1. cubic Y₂O₃, Sc dopant on an Y site, charge +1, spin 1/2, on the Y site with 6 O at a mean 2.28 Å, about C1 symmetry, nucleus: O with 4 Y at 2.23 to 2.35 Å, 2.98 Å from the atom with the most spin: DFT-HSE06 ¹⁷O HFC principal value Aii (lowest in magnitude) 1.83 MHz, ¹⁷O principal hyperfine coupling constant (middle by magnitude) 1.89 MHz, ¹⁷O principal hyperfine coupling constant (largest in magnitude) -12.6 MHz, A_iso^core(¹⁷O) 3.99 MHz
2. anatase TiO2 (space group I41/amd), Co on Ti's site, charge 0, spin 1/2, about C2v symmetry, nucleus: O with 1 Co at 1.88 Å and 2 Ti at 1.94 to 2.00 Å, 1.88 Å from the atom with the most spin, mean of 2 alike: DFT-HSE06 (remark: a lower, rearranged state exists) ¹⁷O HFC principal value Aii (lowest in magnitude) 3.36 MHz, ¹⁷O principal hyperfine coupling constant (middle by magnitude) -3.98 MHz, ¹⁷O principal hyperfine coupling constant (largest in magnitude) -19.8 MHz, A_iso^core(¹⁷O) 1.09 MHz
3. HfO2 (space group Pca21), Mg on Hf's site next to interstitial H, charge 0, spin 1/2, about C1 symmetry, nucleus: O with 3 Hf at 2.05 to 2.15 Å, 2.76 Å from the atom with the most spin: DFT-HSE06 (remark: this charge is never the stable one; the electron may be partly the host's own) ¹⁷O HFC principal value Aii (lowest in magnitude) -1.12 MHz, ¹⁷O principal hyperfine coupling constant (middle by magnitude) -1.23 MHz, ¹⁷O principal hyperfine coupling constant (largest in magnitude) -14.5 MHz, A_iso^core(¹⁷O) 3.47 MHz
4. α-quartz SiO₂ (space group P3₂21), Ir dopant on a Si site, charge -2, spin 1/2, about C1 symmetry, nucleus: O with 1 Si at 1.58 Å and 1 Ir at 1.99 Å, 1.99 Å from the atom with the most spin: DFT-HSE06 ¹⁷O HFC principal value Aii (lowest in magnitude) 14.2 MHz, ¹⁷O principal hyperfine coupling constant (middle by magnitude) 17.1 MHz, ¹⁷O principal hyperfine coupling constant (largest in magnitude) -24.7 MHz, A_iso^core(¹⁷O) 9.39 MHz
5. MgO, Os dopant on a Mg site, charge +1, spin 1/2, about D4h symmetry, nucleus: O with 1 Os at 2.07 Å and 5 Mg at 2.13 to 2.16 Å, 2.07 Å from the atom with the most spin, mean of 4 alike: DFT-HSE06 ¹⁷O HFC principal value Aii (lowest in magnitude) 4.82 MHz, ¹⁷O principal hyperfine coupling constant (middle by magnitude) 6.96 MHz, ¹⁷O principal hyperfine coupling constant (largest in magnitude) -20.3 MHz, A_iso^core(¹⁷O) 5.43 MHz
6. monoclinic ZrO2 (space group P21/c), Cl on O's site next to Ta on Zr's site, charge 0, spin 1, on the O site with 3 Zr at a mean 2.09 Å, about C1 symmetry, nucleus: O with 3 Zr at 2.14 to 2.29 Å and 1 Ta at 2.22 Å, 2.22 Å from the atom with the most spin: DFT-HSE06 ¹⁷O HFC principal value Aii (lowest in magnitude) 1.05 MHz, ¹⁷O principal hyperfine coupling constant (middle by magnitude) -2.77 MHz, ¹⁷O principal hyperfine coupling constant (largest in magnitude) 4.94 MHz, A_iso^core(¹⁷O) 1.16 MHz
7. rutile GeO₂ (space group P4₂/mnm), vanadium dopant on a Ge site, charge -1, spin 1, about D2h symmetry, nucleus: O with 2 Ge at 1.84 Å and 1 V at 1.97 Å, 1.97 Å from the atom with the most spin, mean of 2 alike: DFT-HSE06 ¹⁷O HFC principal value Aii (lowest in magnitude) 3.67 MHz, ¹⁷O principal hyperfine coupling constant (middle by magnitude) 3.96 MHz, ¹⁷O principal hyperfine coupling constant (largest in magnitude) 6.18 MHz, A_iso^core(¹⁷O) -1.04 MHz
8. beta-Ga₂O₃ (space group C2/m), defect pair of an Al dopant on a Ga site and a Be dopant on a Ga site, charge +1, spin 1, on the Ga site with 4 O at a mean 1.84 Å and the Ga site with 6 O at a mean 2.00 Å, about C1 symmetry, nucleus: O with 1 Be at 1.80 Å and 2 Ga at 2.16 to 2.18 Å, with the most spin: DFT-HSE06 ¹⁷O HFC principal value Aii (lowest in magnitude) 35.5 MHz, ¹⁷O principal hyperfine coupling constant (middle by magnitude) 40.3 MHz, ¹⁷O principal hyperfine coupling constant (largest in magnitude) -160 MHz, A_iso^core(¹⁷O) 58.5 MHz
9. HfZrO₄ (space group Pc), defect pair of an Y dopant on a Zr site and interstitial H, polar orthorhombic phase, Hf and Zr in alternate (001) planes, charge -1, spin 1/2, about C1 symmetry, nucleus: O with 2 Hf at 2.13 to 2.28 Å and 2 Zr at 2.14 to 2.21 Å, 2.21 Å from the atom with the most spin: DFT-HSE06 (remark: this charge is never the stable one) ¹⁷O HFC principal value Aii (lowest in magnitude) -4.28 MHz, ¹⁷O principal hyperfine coupling constant (middle by magnitude) -5.21 MHz, ¹⁷O principal hyperfine coupling constant (largest in magnitude) -23.2 MHz, A_iso^core(¹⁷O) 3.88 MHz
10. theta-Al₂O₃, defect pair of a Hf dopant on an Al site and interstitial H, charge +1, spin 1/2, on the Al site with 6 O at a mean 1.93 Å, about Cs symmetry, nucleus: O with 4 Al at 1.79 to 2.00 Å, 2.48 Å from the atom with the most spin, mean of 2 alike: DFT-HSE06 (remark: this charge is never the stable one) ¹⁷O HFC principal value Aii (lowest in magnitude) -9.47 MHz, ¹⁷O principal hyperfine coupling constant (middle by magnitude) -9.53 MHz, ¹⁷O principal hyperfine coupling constant (largest in magnitude) -13.8 MHz, A_iso^core(¹⁷O) 0.73 MHz
11. ZnO, defect pair of an Ag dopant on a Zn site and a Na dopant on a Zn site, charge 0, spin 1, about Cs symmetry, nucleus: O with 2 Zn at 1.95 Å, 1 Ag at 2.06 Å and 1 Na at 2.24 Å, 2.06 Å from the atom with the most spin: DFT-HSE06 ¹⁷O HFC principal value Aii (lowest in magnitude) 6.80 MHz, ¹⁷O principal hyperfine coupling constant (middle by magnitude) 12.3 MHz, ¹⁷O principal hyperfine coupling constant (largest in magnitude) -88.4 MHz, A_iso^core(¹⁷O) 30.1 MHz
12. bixbyite In2O3 (space group Ia-3), Ga on In's site next to interstitial O, charge +1, spin 1/2, on the In site with 6 O at a mean 2.19 Å, about C1 symmetry, nucleus: O with 3 In at 2.11 to 2.26 Å and 1 Ga at 2.21 Å, 2.61 Å from the atom with the most spin: DFT-HSE06 ¹⁷O HFC principal value Aii (lowest in magnitude) 2.21 MHz, ¹⁷O principal hyperfine coupling constant (middle by magnitude) 2.89 MHz, ¹⁷O principal hyperfine coupling constant (largest in magnitude) -10.1 MHz, A_iso^core(¹⁷O) 3.02 MHz
13. ZrSiO4 (space group I41/amd), F on O's site next to N on O's site, charge +1, spin 1/2, about Cs symmetry, nucleus: O with 1 Si at 1.63 Å and 2 Zr at 2.12 to 2.30 Å, 2.78 Å from the atom with the most spin, mean of 2 alike: DFT-HSE06 ¹⁷O HFC principal value Aii (lowest in magnitude) -5.63 MHz, ¹⁷O principal hyperfine coupling constant (middle by magnitude) -5.76 MHz, ¹⁷O principal hyperfine coupling constant (largest in magnitude) -19.1 MHz, A_iso^core(¹⁷O) 3.39 MHz
14. rutile SnO₂ (space group P4₂/mnm), Ag dopant on a Sn site, charge -1, spin 1, about D2h symmetry, nucleus: O with 2 Sn at 2.02 Å and 1 Ag at 2.12 Å, 2.12 Å from the atom with the most spin, mean of 2 alike: DFT-HSE06 ¹⁷O HFC principal value Aii (lowest in magnitude) -35.2 MHz, ¹⁷O principal hyperfine coupling constant (middle by magnitude) -35.8 MHz, ¹⁷O principal hyperfine coupling constant (largest in magnitude) -72.9 MHz, A_iso^core(¹⁷O) 9.83 MHz
15. HfSiO₄ (space group I4₁/amd), defect pair of a P dopant on a Si site and a Si vacancy, charge 0, spin 1/2, about C1 symmetry, nucleus: O with 2 Hf at 1.94 to 1.97 Å, 2.5 Å from the atom with the most spin: DFT-HSE06 ¹⁷O HFC principal value Aii (lowest in magnitude) -12.5 MHz, ¹⁷O principal hyperfine coupling constant (middle by magnitude) -12.6 MHz, ¹⁷O principal hyperfine coupling constant (largest in magnitude) -28.8 MHz, A_iso^core(¹⁷O) 4.09 MHz
16. InGaZnO4 (space group P2/m), vacancy of O next to a vacancy of O, Ga and Zn ordered in rows, charge +1, spin 1/2, on the O site with 3 In and 1 Zn at a mean 2.12 Å and the O site with 3 In and 1 Zn at a mean 2.12 Å, about C2h symmetry, nucleus: O with 1 Ga at 1.94 Å and 3 In at 2.19 to 2.24 Å, 2.19 Å from the atom with the most spin, mean of 4 alike: DFT-HSE06 (remark: this charge is never the stable one) ¹⁷O HFC principal value Aii (lowest in magnitude) -18.2 MHz, ¹⁷O principal hyperfine coupling constant (middle by magnitude) -18.2 MHz, ¹⁷O principal hyperfine coupling constant (largest in magnitude) -25.8 MHz, A_iso^core(¹⁷O) 1.68 MHz
17. hexagonal La₂O₃, Fe dopant on a La site, charge 0, spin 5/2, about C3v symmetry, nucleus: O with 5 La at 2.41 to 2.82 Å, 3.53 Å from the atom with the most spin, mean of 3 alike: DFT-HSE06 ¹⁷O HFC principal value Aii (lowest in magnitude) 0.21 MHz, ¹⁷O principal hyperfine coupling constant (middle by magnitude) 0.22 MHz, ¹⁷O principal hyperfine coupling constant (largest in magnitude) -0.62 MHz, A_iso^core(¹⁷O) 0.06 MHz